We ran HSE06 on a Si-on-S substitution (Si$_{\mathrm{S}}$) in stibnite antimony trisulfide (at the 4c position, 3 × Sb at ⟨d⟩ = 2.75 Å) and found that its (4+/0) charge transition level above the VBM is 1.24 eV, its (4+/0) charge transition level below the CBM is 0.60 eV, its (0/2-) charge transition level above the VBM is 1.29 eV and its (0/2-) charge transition level below the CBM is 0.54 eV.

When the third transition state in the aqueous cleavage of the Hf-O bond of Hf(OH)3-OHf(OH)3 (a cluster model of HfO2) by H2O2 (keeping its O-O bond) (3 further explicit waters, etchant at 1 mol/L, a path on which the metal first binds the new group; at this point: H transfer) is calculated with B3LYP-D4/C-PCM, the r(Hf–O_leaving) is 2.182 Å and the magnitude of the imaginary vibrational frequency is 484 cm⁻¹.

We ran LAK on r2SCAN geometries on a metal with a share of the trapped electrons at interstitial H (charge -1; with two electrons trapped on metals) in amorphous Ga-Zn oxide (Ga:Zn = 2:1) (remark: such values missed their lab check; a learned potential made the glass; some sites may ionize in a larger cell; some sites aren't minima in HSE06; most sites include a lasting rearrangement of the glass) and found that its average magnitude of C_Q(⁶⁷Zn) over 21 such Zn sites is 24.2 MHz, its lower end of the range of ⁶⁷Zn C_Q magnitudes across 21 sites occupied by zinc is 11.8 MHz, its 21-site maximum of the magnitude of C_Q = eQV_zz/h for Zn-67 where the atom in question is Zn is 45.0 MHz, its standard deviation (1σ) of the magnitude of the ⁶⁷Zn quadrupolar coupling constant C_Q over 21 Zn sites is 10.3 MHz, its mean magnitude of the nuclear quadrupole coupling constant C_Q of ⁶⁷Zn over the 3 sites bonded to 2 O is 38.7 MHz and its mean magnitude of the nuclear quadrupole coupling constant C_Q of ⁶⁷Zn over the 18 sites bonded to 3 O is 21.8 MHz.

We ran r2SCAN on Mo on Si's site in 3C-SiC (F-43m) (net spin 0 μB at charge +2 and 1 μB at charge +1) and found that its mass-weighted displacement ΔQ between charge states +2 and +1 is 0.55 amu^½ Å and its maximum atomic displacement between charge states +2 and +1 is 0.05 Å.

When a reconstructed hydroxylated tetragonal SrTiO$_3$(001), SrO-terminated, with OH bridging two Sr and lattice OH, after adsorbing 5.0 HCl per nm² (in-plane supercell area: 1.21 nm2) is calculated with RPBE//r2SCAN+rVV10 (remark: a rebuilt layer, which a real surface needn't reach), the change in vacuum level on surface modification, aligned to the potential in the slab interior is 1.48 eV.

When the aqueous cleavage of the Zr-O bond of Zr(OH)3-OZr(OH)3 (a cluster model of ZrO2) by HO2⁻ (keeping its O-O bond) (3 further explicit waters, etchant at 1 mol/L, a second alternative to the lowest path found, a path on which the metal first binds the new group) is calculated with ωB97M-V/C-PCM//B3LYP-D4 (remark: this method missed its lab check; the metal has fewer neighbors than in many solids, so may react far more easily than its film; the metal may hold too few waters; ωB97M-V's barriers on metals are below measured ones; forms with a further bridge, which can be much lower, were left out), the Gibbs free energy barrier at 25 °C (largest rise from the reactants or any preceding minimum) is 43.4 kJ mol⁻¹.

We ran DD-r2SCAN on a Ga-on-Mg substitution neighboring a Ti-on-Mg substitution (Ga$_{\mathrm{Mg}}$–Ti$_{\mathrm{Mg}}$) in magnesium oxide (Fm$\bar{3}$m, #225) (energetically preferred configuration in each charge state) (remark: the supercell may bias an open shell's anisotropy; not checked against measurements) and found that its minimum dE_f/dε over defect orientations for biaxial tensile strain in the (001) plane, q = +1, E$_F$ at the VBM is -63 meV/%, its largest (most positive) strain derivative of the formation energy among defect orientations, (001) biaxial tension, charge state +1, Fermi level at the valence band maximum is -50 meV/%, its dE_f/dε for uniaxial stress ∥ [110] (ε > 0 in tension, q = +1, E$_F$ = E$_{VBM}$, min. over orientations) is -41 meV/% and its upper limit over orientations of the formation energy vs. tensile strain slope, uniaxial stress along [110], charge +1, Fermi energy at the valence band edge is -18 meV/%.

When dissolved Re in NiAl (Pm-3m) (rich limits set by the pure elements or spontaneous vacancies, ignoring other compounds) is calculated with RPBE on r2SCAN geometries (remark: the same calculation in r2SCAN missed its lab check; this route is in doubt), the equilibrium activation energy for diffusion by the Al vacancy mechanism, relative to its most stable site (Ni-rich limit) is 2.42 eV and the equilibrium activation energy Q for diffusion via Al vacancies in the Al-rich limit, measured from its lowest-energy site is 5.48 eV.

When a Zn atom (neighbours O at 1.88, 1.99 and 2.01 Å; nearest metal Ga at 2.70 Å; 1.94 Å from the defect) at an O vacancy with one H 3.4 Å away (charge 0; as H on metal; the missing O was bonded to 1 Ga and 3 Zn; the metals nearest to the vacant site are Ga at 1.6 Å, Zn at 1.9 Å, Zn at 2.4 Å, Zn at 2.5 Å and Zn at 3.3 Å) in amorphous Ga-Zn oxide (Ga:Zn = 1:5) is calculated with HSE06 on r2SCAN geometries (remark: a learned potential made the glass; the structure isn't a minimum in HSE06; this form is never the stable one in HSE06), the integrated s spin density within the atom's PAW sphere is 0.033 electrons, the p contribution to the atom's net spin in its projector augmented-wave (PAW) sphere is 0.049 electrons and the d-projected spin population within the atomic PAW sphere is 0.014 electrons.

When IM2 in aqueous acid hydrolysis (H$_3$O⁺) of the Si–O bond of the SiO$_2$ model cluster SiF$_3$–OSi(OH)$_3$ (1 further explicit water, etchant at 1 mol/L, associative path; at this point: adduct) is calculated with ωB97M-V/SMD//B3LYP-D4, the Wiberg bond index (WBI) for the Si-O bond to the departing group is 0.30, the partial charge on the central Si from IAO population analysis is 2.07 e and the intrinsic atomic orbital (IAO) charge of the departing oxygen is -0.83 e.

We ran r2SCAN on AlN (space group P63mc) doped with 1.3×10²¹ cm⁻³ Sc (2.78% of the Al sublattice) (periodic neutral impurities, r2SCAN lattice of the undoped host, spin-orbit coupling neglected) (remark: not checked against measurements) and found that its centroid of the Sc d resonance in the conduction band with respect to the VBM is 5.53 eV, its Sc d-band minimum in the conduction band (relative to E$_V$) is 5.19 eV, its top of the Sc-derived d level resonant in the conduction band, referenced to E$_v$ is 6.20 eV, its electron filling of the scandium d level resonant with the conduction band is 0.0 % and its dopant (Sc) contribution to the Sc d level within the conduction band (CB) is 67 %.

We ran r2SCAN on Ar in an interstitial position (Ar$_{\mathrm{i}}$) in tantalum (Im$\bar{3}$m, #229) (lowest-energy site, Ar coordinated by 6 Ta) (remark: rough, from a coarse k-mesh) and found that its trace of the relaxation volume tensor is 20.8 Å3.

When an Y-on-Al substitution neighboring the N self-interstitial (Y$_{\mathrm{Al}}$–N$_{\mathrm{i}}$) in w-aluminum nitride (q = -3) is calculated with r2SCAN (remark: such values missed their lab check), the N 1s binding energy shift relative to defect-free bulk in the initial-state approximation (single atom 3.8 Å from the defect centre) is -0.76 eV.

We ran r2SCAN+rVV10 on the reaction O-H* + (O)2Ta(NMe2)3* → (O)3Ta(NMe2)2* + HNMe2 (later ligand exchange; following O-H* + Ta(NMe2)5 → O-Ta(NMe2)4* + HNMe2 and then O-H* + O-Ta(NMe2)4* → (O)2Ta(NMe2)3* + HNMe2; the grafted Ta is bonded to two O and one OH of the surface) on hydroxylated α-Al$_2$O$_3$(0001) (15.3 bridging OH nm⁻²) (computational cell spanning 1.37 nm^2) and found that its highest occupied orbital energy E$_{HOMO}$ of the reacted slab (vacuum level at zero, any gaseous product desorbed) is -4.38 eV, its E$_{LUMO}$ of the reacted slab vs. vacuum (any gas-phase product removed) is -1.40 eV and its post-step minus pre-step surface dipole moment per cell (outward positive, any released gas excluded) is 0.22 e Å.

We ran rev-vdW-DF2 on subsurface interstitial P under the Mo(100) surface (1.3 P atoms/nm², most stable site 2.15 to 4.3 Å deep) and found that its frozen-host frequency of the lowest-lying of the three vibrational modes of the phosphorus atom is 384 cm⁻¹, its wavenumber ν̃ of the second highest of three localised phosphorus vibrations in a static lattice is 386 cm⁻¹ and its P vib. freq. (fixed host, max. of 3 modes) is 567 cm⁻¹.

We ran ωB97M-V/SMD//B3LYP-D4 on the Si–H bond-breaking reaction of the model silicon cluster SiH(SiH$_3$)F-H with water in the aqueous phase (associative pathway in pure water, 3 extra explicit H2O) (remark: this method missed its lab check) and found that its ΔG‡ component at 25 °C from the electronic energy in vacuum is 57.8 kJ mol⁻¹, its ΔΔG‡_solv (continuum model, 25 °C) is -17.0 kJ mol⁻¹, its zero-point energy contribution to the Gibbs free energy of activation at 25 °C is -7.8 kJ mol⁻¹, its thermal enthalpy correction to ΔG‡ (excluding ZPE) at 25 °C is -0.1 kJ mol⁻¹ and its entropic contribution (−TΔS‡) to the Gibbs free energy of activation at 25 °C is 39.9 kJ mol⁻¹.

When an O vacancy with 2 N in place of 2 O beside it near the interface of amorphous Al2O3 on monolayer MoS2 (1.5 Å into the amorphous Al2O3 from interface 1) is calculated with r2SCAN+rVV10 (remark: one site in one model; shallow levels aren't counted; includes a wider rearrangement of the stack; a more oxidized form may be more stable; its depth differs with its charge), the stable charge state with the Fermi level at the VBM of monolayer MoS$_2$ is 3 e and the stable charge state with the Fermi level at the conduction band minimum of monolayer MoS$_2$ is 0.00 e.

We ran harmonic transition-state theory on optB88-vdW//rev-vdW-DF2 on the reaction Rh(cyclo[CH2CH2CHCHCH2CHCHCH])(acac)* → Rh(acac)* + cyclo[CH2CH2CHCHCH2CHCHCH]* on Rh(211) (acac: acetylacetonate) (remark: the same calculation in rev-vdW-DF2 missed its lab check on barriers; an adsorbate's ring lies on the surface, and has nearly left its metal) and found that its log10 of the forward rate constant in s⁻¹ at 200 °C is 7.3, its log10 of the forward rate constant in s⁻¹ at 300 °C is 8.2 and its log10 of the forward rate constant in s⁻¹ at 400 °C is 8.9.

We ran optB86b-vdW on r2SCAN geometries on Os in an interstitial position (Os$_{\mathrm{i}}$) in ruthenium monosilicide (Pm$\bar{3}$m, #221) (remark: not checked against measurements; it pushes an atom of Ru off its site) and found that its Os defect formation energy (reference: elemental bulk Os) is 7.44 eV.

When a C-on-Si substitution neighboring Li in an interstitial position (C$_{\mathrm{Si}}$–Li$_{\mathrm{i}}$) in alpha-quartz silica (charge 0, spin 1/2, about C1 symmetry, nucleus: O with 1 C at 1.40 Å, 1 Si at 1.66 Å and 1 Li at 1.98 Å, 1.4 Å from the atom with the most spin) is calculated with r2SCAN on HSE06 geometries (remark: in a test radical the isotropic part was over 25% off the all-electron value), the isotropic hyperfine interaction with the oxygen-17 nucleus is -28.9 MHz and the ¹⁷O anisotropic hfi parameter (A∥ − a)/2 is -13.9 MHz.

We ran HSE06 on r2SCAN geometries on an O atom (bonded to 4 In; 3.22 Å from the defect) at an O vacancy holding one H (charge -1; as H on metal; the missing O was bonded to 2 In, 1 Ga and 1 Zn; nearest metals Ga at 2.1 Å, In at 2.1 Å, Zn at 2.5 Å, In at 2.5 Å and In at 3.6 Å) in amorphous oxide with a metal composition of In:Ga:Zn = 3:2:1 (remark: such values missed their lab check; a learned potential made the glass; metals trap two of the electrons, and in HSE06 such forms are almost never as stable as charge +1; includes a lasting rearrangement of the glass) and found that its C_Q(¹⁷O) is 2.43 MHz.

We ran G0W0@ωB97X-D3(BJ)//ωB97X-D3(BJ) on gaseous POF2 (name: difluorooxophosphorus) (remark: not checked against measurements) and found that its BE of occupied level 7 (levels counted from the highest, degeneracies grouped) is 17.0 eV, its BE of occupied level 8 (levels counted from the highest, degeneracies grouped) is 17.5 eV, its BE of occupied level 9 (levels counted from the highest, degeneracies grouped) is 18.5 eV, its BE of occupied level 10 (levels counted from the highest, degeneracies grouped) is 19.0 eV, its BE of occupied level 11 (levels counted from the highest, degeneracies grouped) is 19.9 eV and its BE of occupied level 12 (levels counted from the highest, degeneracies grouped) is 22.0 eV.

When the reaction Ru(cymene)(chd)* + O* → Ru(cymene)* + cyclo[CH(O)CH2CH2CHCHCH]* on Ru(10-15) (chd: 1,3-cyclohexadiene, cymene: p-cymene) is calculated with harmonic transition-state theory on optB88-vdW//rev-vdW-DF2 (remark: the same calculation in rev-vdW-DF2 missed its lab check on barriers; an adsorbate's ring lies on the surface, and has nearly left its metal; the barrier may be far too high, as the path may not begin at the reactant's lowest pose; only an estimate, as no saddle converged), the log10 of the forward reaction rate per site in s⁻¹ at unit coverages and 200 °C is -2.3, the log10 of the forward reaction rate per site in s⁻¹ at unit coverages and 300 °C is 0.5, the log10 of the forward reaction rate per site in s⁻¹ at unit coverages and 400 °C is 2.5 and the log10 of the reverse rate constant in s⁻¹ at 300 °C, per site at unit coverages is 6.2.

We ran r2SCAN+rVV10 on MoCl5 adsorbed on fluorinated anatase TiO2(101), with 5.2 terminal F and 5.2 bridging F per nm² (coverage 0.86 per nm², intact) (remark: the gap nearly closes, so it's sensitive to the cell and method) and found that its shortest Mo-F bond length between adsorbate and surface is 2.24 Å and its largest Δd(Mo-Cl) on adsorption is 0.042 Å.